Computed values

formula & space group & method & result \\
\hline
2H-cuprous ferrite & - & r2SCAN+U & largest altermagnetic splitting 0.15 eV; lead of the best altermagnetic order over the best other 2.8 meV per magnetic atom \\
RbHgScF6 & Pmmm & r2SCAN+rVV10 & bulk modulus 34 GPa \\